{"formula": "dissociation of adsorbed Si2H6 into 2 adsorbed SiH3 on Mo(321) at a Si precoverage of 5.4 nm⁻²", "case": "periodic surface cell of 1.11 square nanometres", "xc": "harmonic transition-state theory on RPBE//rev-vdW-DF2", "remark": "an adsorbed state may be short-lived; the barrier may be far too high, as the top wasn't joined to the reactant; no saddle, as the path falls straight to the products; further bonds break past the saddle", "log10 k_b (s⁻¹ per site, unit coverages) at 300 °C": -2.1}